First-principles data

We ran DFT (r2SCAN) on Rh migration by the vacancy mechanism in RuSi in Pm-3m (on Si's site, paired with a vacancy of Si) and found that its Bader charge of Rh (in the lowest state) is -0.20 e, its magnetic moment of Rh (in the lowest state) is 0 μB, its relaxation volume (in the lowest state) is -2.7 Å³, its shortest Rh-Ru distance (in the lowest state) is 2.57 Å and its shortest Rh-Si distance (in the lowest state) is 2.86 Å.
We ran r2SCAN on r2SCAN+rVV10 geometries on a surface Rh atom (bonded to 9 Rh, and to Ru of the adsorbate; level with the adsorbate-free surface's top heavy atom; one of 3 alike) beside intact adsorbed RuCp2 on pristine rhodium (111) substrate (coverage 1.01 per nm²) (remark: partly dissociated, with a bond stretched by over 18%; at best metastable, as a reacted form is lower) and found that its Bader charge of Rh (ground state) is -0.07 e, its Bader charge of Rh (with the core hole, counting its charge) is -0.19 e and its range of the initial-state Rh 3d5/2 shifts over the like atoms (highest less lowest) is 0.29 eV.